DFT results

We ran SevenNet-l3i5 (machine-learned potential) on V2Cu5Ni (P-4m2) and found that its maximum zone-centre phonon frequency ω_max of the modelled cell is 282.9 cm^-1.
When a (001)-oriented surface of orthorhombic Rh8ZrSb2 (Immm) (18.2 Å film) is calculated with r2SCAN, the D(E) averaged from about 0.2 eV below to about 0.2 eV above EF is 0.909 states/eV per atom.
We ran r2SCAN on a substitutional Au impurity at the Ag site (AuAg) in tetragonal AgMn2Hf3 (P4/mmm) (1 in 4) and found that its substitution energy is -1.06 eV.
We ran HSEsol+SOC on a (100)-oriented surface of tetragonal Pt3CaP (I4mm) (4.0 Å film) and found that its work function φ is 3.90 eV.
When hexagonal RuMgO3 (P6_322) is calculated with PBEsol+DMFT, the largest screened d-shell local moment in the paramagnetic phase is 0.836 Bohr magnetons, the largest unscreened (instantaneous) d-shell local moment is 1.667 Bohr magnetons and the quasiparticle mass enhancement factor m*/mb is 2.033.
We ran HISS on a (100)-oriented surface of orthorhombic ordered Rb0.5Li0.5Br (Immm) (6.4 Å film) and found that its electron affinity is 1.70 eV.
When the (110) surface of TiTa4W5 (P4/mmm) (9.0 Å film) is calculated with r2SCAN+SOC, the D(E) averaged from about 0.2 eV below to about 0.2 eV above EF is 0.914 states/eV per atom.
We ran r2SCAN on a neutral Rb monovacancy (VRb) (4-fold site) in monoclinic IrRb4O4 (C2/m) (36-atom cell) and found that its mean outward NN displacement Δr around the defect is 0.134 angstrom and its maximum host-atom displacement is 0.335 angstrom.
We ran HSE06 on the (101) surface of Ca5Pd4Au (P4/mmm) (13.7 Å film) and found that its D(E) averaged from about 0.2 eV below to about 0.2 eV above EF is 0.377 states/eV per atom.
We ran r2SCAN on Sn2Si5C (I-4) and found that its crystal density is 4.077 g cm⁻³, its mean nearest-neighbour distance is 2.159 angstrom, its lattice parameter along the a axis is 5.483 angstrom, its cell length c is 10.56 angstrom and its mean interatomic distance between tin and its 4 nearest neighbouring atoms is 2.596 angstrom.
When a neutral O vacancy (site 9 of 10) in In2SiO5 (P-1) (32-atom cell, from the pure elements) is calculated with SevenNet-0 (machine-learned potential), the E_form is 5.29 eV.
We ran N12 on a neutral Sb monovacancy (VSb) (next to 2 Al and 2 In) in monoclinic ordered In0.6Al0.4As0.2Sb0.8 (C2) (30-atom cell, from the pure elements) (remark: doubtful: it includes the strain energy of another functional's geometry) and found that its E_form is 3.01 eV.
We ran r2SCAN-L on a substitutional Zr impurity at the Nb site (ZrNb) (site 4 of 4) in triclinic Nb4MgO10 (P1) (1 in 8) (remark: doubtful: it includes the strain energy of another functional's geometry) and found that its substitution energy is -2.13 eV.
When Y2Co2Ga (P4/mbm) is calculated with HISS (remark: doubtful: it relaxed to a cell whose proportions differ from the given one's by over 8%), the calculated band gap Eg is 0.00 eV.
We ran r2SCAN on tetragonal MgLa4Ba (P4/mmm) and found that its cell volume per atom is 38.6 Å3/atom.
We ran MS-PBEl on a substitutional Pt impurity at the Cu site (PtCu) (site 2 of 3) in orthorhombic GaCu3Sr4 (Pmm2) (1 in 12) (remark: doubtful: it includes the strain energy of another functional's geometry) and found that its substitution energy is -1.80 eV.
When orthorhombic Sc2S2Se (Immm) is calculated with HSE06, the calculated band gap Eg is 2.14 eV.
We ran PBEsol on a (100)-oriented surface of tetragonal Sn2Zn2Eu (P4/nmm) (4.5 Å film) (remark: doubtful) and found that its D(E) averaged from about 0.2 eV below to about 0.2 eV above EF is 1.034 states/eV per atom and its spin polarisation of the electronic states near the Fermi level is 55.23 %.
When orthorhombic Ni3W2MoP3 (Amm2) is calculated with MACE-MPA-0 (machine-learned potential), the cell volume per atom is 12.1 Å3/atom.
We ran PET-MAD-S 1.6 (machine-learned potential) on the (10-10) surface of V2W7 (P-3m1) (11.4 Å film) and found that its surface energy γ is 3.74 J/m².
We ran PBEsol on a substitutional P impurity at the Ge site (PGe) (site 1 of 5) in monoclinic Sn3Si5C3Ge5 (Pm) (1 in 10) and found that its D(E) averaged from about 0.4 eV below to about 0.4 eV above EF is 0.156 states/eV per atom.
We ran MACE-MPA-0 (machine-learned potential) on hexagonal InPdTi (P-62m) and found that its Hill-averaged shear modulus GH is 37.26 GPa, its polycrystalline Young's modulus (Hill) is 100.6 GPa, its c11 is 189.3 GPa, its c12 is 108.6 GPa, its c13 is 84.83 GPa and its c33 is 117.6 GPa.
We ran PET-MAD-S 1.6 (machine-learned potential) on a substitutional In impurity at the Al site (InAl) (next to 1 As and 3 P) in monoclinic Al3B2P4As (Cm) (1 in 21) and found that its substitution energy is 1.01 eV.
When a substitutional Ag impurity at the Au site (AgAu) in orthorhombic GaAu2Ba5 (Fmmm) (1 in 8) is calculated with PBEsol, the D(E) averaged from about 0.4 eV below to about 0.4 eV above EF is 1.040 states/eV per atom.
We ran r2SCAN+rVV10 on a (11-20)-oriented surface of rhombohedral Sn4CuCo (R-3m) (8.8 Å film) and found that its work function φ is 4.41 eV.
When CoPt3Ni2 (C2/m) is calculated with SevenNet-l3i5 (machine-learned potential), the formation enthalpy is -0.06 eV per atom.
We ran WC on hexagonal Cu3Mg2Ge (P6_3/mmc) and found that its D(E) averaged from about 0.4 eV below to about 0.4 eV above EF is 0.206 states/eV per atom.
We ran r2SCAN on a substitutional Cd impurity at the Si site (CdSi) in tetragonal Ba3SiO5 (I4/mcm) (1 in 4) and found that its net magnetic moment of the simulation cell (spin only) is 2 Bohr magnetons and its highest spin moment of any atom is 0.336 Bohr magnetons.
We ran HSE06 on Au2Ag (I4/mmm) (remark: doubtful: it includes the strain energy of another functional's geometry) and found that its formation enthalpy is -0.05 eV per atom.
We ran HISS on triclinic TlSbSe2 (P1) and found that its calculated max. energy gap near EF is 1.269 eV and its calculated energy of the lowest unoccupied state relative to the highest occupied state is 1.269 eV. Experiment gives TlSbSe2 (monoclinic, P21) a band gap of 0.82 eV (single crystal).
When the (010) surface of La4CoCl5 (C2/m) (8.7 Å film) is calculated with HSE06, the electron affinity is 1.88 eV.
We ran PBEsol on a substitutional F impurity at the O site (F(O)) (next to 1 V) in orthorhombic VFeO4 (Imma) (1 in 16) (remark: doubtful) and found that its net magnetic moment of the simulation cell (spin only) is 0.417 Bohr magnetons and its highest spin moment of any atom is 3.518 Bohr magnetons.